DFT results

- otherwise clean Si(001)-2×1 under +3.0% in-plane strain, reaction BH2* → BH* + H* (decomposition of an adsorbed fragment; the group's H moves to a surface Si atom that is three or more bonds from its site, and its B atom bonds to a surface Si atom that is two bonds from its site) at the two atoms of one dimer (Si-BH2 and Si-H), 2.51 nm² supercell: r2SCAN+rVV10 (remark: this method missed its lab check on barriers; a bare dimer is flat rather than buckled in some state; a spin crossing wasn't calculated; on this stretched face a flat dimer may be lower; the surface rearranged as it relaxed) activation energy 1.88 eV
- gaseous SiMe3(NEt2), name: (diethylamino)trimethylsilane: binary-encounter-Bethe (BEB) theory on Hartree-Fock orbitals with an ωB97M-V threshold (remark: not checked against measurements) Maxwellian electron-impact ionization rate coefficient at Te = 2 eV 6.4e-16 m³/s, Maxwellian electron-impact ionization rate coefficient at Te = 3 eV 4.6e-15 m³/s, Maxwellian electron-impact ionization rate coefficient at Te = 5 eV 3e-14 m³/s, Maxwellian electron-impact ionization rate coefficient at Te = 10 eV 1.6e-13 m³/s
- gas-phase reaction HfI4 + SiF(OH)(OSiH3)2 → Hf(OSiF(OSiH3)2)I3 + HI, second reactant: a molecular model of a silanol beside a fluoride; surface modeled: silica: transition-state theory with Eckart tunneling on ωB97M-V//ωB97X-D3(BJ) (remark: not checked against measurements; another of the model's groups binds in the highest saddle, which may lie too low) log₁₀ reaction probability per collision (100 °C, high-pressure limit) -7.0, log₁₀ reaction probability per collision (200 °C, high-pressure limit) -7.1, log₁₀ reaction probability per collision (300 °C, high-pressure limit) -7.1, log₁₀ reaction probability per collision (400 °C, high-pressure limit) -7.1
- thermal ALD of ruthenium on Ru(0001) with RuCp(CO)2Et as the precursor and O2 as the co-reactant, doses: 10 Pa for 2 s then 100 Pa for 10 s, with 5 s purges: a mean-field microkinetic model on r2SCAN+rVV10//rev-vdW-DF2 (worse than guessing on published processes) (remark: this model missed its lab check; the model has no sink for the precursor's carbon, so any that stays limits growth) minimum temperature of the ALD window, scanned from 50 to 400 °C 250 °C